At the GW (G0W0@PBE) level, Ga2AlPAs2 (Imm2, No. 44) (ε_[001] = +2.4%, uniaxial) shows a calculated electronic band gap of 1.78 eV.

According to GGA-PBE, wurtzite Si0.5Ge0.5 has a calculated electronic band gap of 0.36 eV. Experiment gives Si0.5Ge0.5 (alloy, amorphous) an optical gap of 1.43 eV (film, hydrogenated a-Si,Ge:H, about 50 at.% Ge, magnetron sputtered, Tauc plot).